DFT results

When Be2Zn3Se4Te (R3m) is calculated with SevenNet-0+D3(BJ) (machine-learned potential), the volume per atom is 21 Å3/atom.
When F6SnSr (Fm-3m, No. 225) is calculated with TASK, the average electron effective mass is 1.02 m0.
We ran DFT (PBEsol) on AsCa4ClSe2 (I4/mmm, No. 139) (remark: doubtful) and found that its average high-frequency dielectric constant is 6.279 and its long-wavelength refractive index n∞ averaged over polarisation directions is 2.506.
We ran DFT (PBEsol) on Fe3Se (Cmcm, No. 63) and found that its density of states within about 0.2 eV of the Fermi energy is 0.911 states/eV per atom, its spin polarisation in the vicinity of the Fermi level is -21.11 %, its VRH shear modulus G is 56.79 GPa, its Young's modulus (Voigt–Reuss–Hill average) is 150.9 GPa, its largest local magnetic moment (spin contribution) is 2.702 μ_B and its isotropic Poisson ratio (VRH) is 0.329.
When Ge2Hf2NbTa (Immm, No. 71) is calculated with DFT (PBEsol) (remark: doubtful: it relaxed to a cell whose proportions differ from the given one's by over 8%), the density of states within about 0.4 eV of the Fermi energy is 0.482 states/eV per atom.
When wurtz-stannite Cu2MgSe4Si (shear strain of +4.5% between the [010] and [100] directions) is calculated with hybrid DFT (HSE06), the theoretical lowest direct band-gap energy E_dir is 2.082 eV.
We ran rSCAN on AgKTe (P-6m2, No. 187) and found that its volume per atom is 32 Å3/atom.
When Al2Cr3Mn (P4mm, No. 99) is calculated with DFT (r2SCAN) (remark: without LO-TO splitting), the maximum zone-center phonon frequency (no LO-TO splitting) is 427 1/cm.
When N6Zn (C2, No. 5) (+3% uniaxial deformation along [100], cell otherwise fixed) is calculated with DFT (r2SCAN) (remark: without LO-TO splitting), the maximum zone-center phonon frequency (no LO-TO splitting) is 2229 1/cm.
When Cu2V (Cmcm, No. 63) is calculated with DFT (LDA), the density of states within about 0.2 eV of the Fermi energy is 0.873 states/eV per atom.
When BrNaO6Ra2 (Fm-3m, No. 225) is calculated with DFT (PBEsol), the isotropic Poisson ratio (VRH) is 0.270, the polycrystalline longitudinal sound velocity is 4.407 km/s, the transverse sound velocity vt of the polycrystalline aggregate is 2.473 km/s and the ΘD (elastic) is 337.4 K.
We ran PET-OMAD-S+D3(BJ) (machine-learned potential) on CsKNa2Se2 (P4mm, No. 99) and found that its bulk modulus B is 24 GPa.
We ran SevenNet-l3i5 (machine-learned potential) on SSc3Se2 (Cmcm, No. 63) and found that its VRH shear modulus G is 35.69 GPa, its Young's modulus (Voigt–Reuss–Hill average) is 93.88 GPa, its ω_max(Γ) of the simulation cell is 282.5 1/cm, its energy relative to the composition-weighted average of ScS and ScSe in their P63/mmc forms is -6.020 meV/atom, its isotropic Poisson ratio (VRH) is 0.315 and its polycrystalline longitudinal sound velocity is 5.410 km/s.
When MgCu2O4 (Pmna) is calculated with DFT (PBEsol) (remark: without LO-TO splitting), the maximum zone-center phonon frequency (no LO-TO splitting) is 729 1/cm.
When MnPbSeTe (P4mm, No. 99) is calculated with optB88-vdW (remark: not the ground state), the magnetic moment per atom is 1.2 Bohr magnetons per atom.
We ran MS-PBEl on Be2Mg2STe3 (Pmm2) and found that its enthalpy of formation is -0.7 eV/atom.